formula	space group	case	theory	remark	result
θ-Al2O3	C2/m	Ga on Al's site next to Mg on Al's site, charge 0, spin 1/2, on the Al site with 4 O at a mean 1.77 Å and the Al site with 6 O at a mean 1.93 Å, about C1 symmetry, nucleus: Al with 4 O at 1.73 to 1.82 Å, 1.82 Å from the atom with the most spin	PBEsol on HSE06 geometries	HSE06, which gave the structure, may spread the hole too far	e²qQ/h of ²⁷Al 7.93 MHz; integrated spin magnetization in the atom's Voronoi volume -0.002 electrons
2H-AlN	-	C_N–S_N center, charge +1, spin 1/2, about Cs symmetry, nucleus: Al with 3 N at 1.87 to 1.89 Å and 1 C at 2.03 Å, 2.03 Å from the atom with the most spin	HSE	-	e²qQ/h of ²⁷Al 9.30 MHz; nuclear quadrupole coupling asymmetry η 0.14; integrated spin magnetization in the atom's Voronoi volume 0.071 electrons; atomic s spin population ρ_s (PAW sphere) 0.006 electrons; net p-electron spin within the atom's projector augmented-wave sphere 0.033 electrons; d contribution to the site's PAW-sphere spin magnetisation 0.014 electrons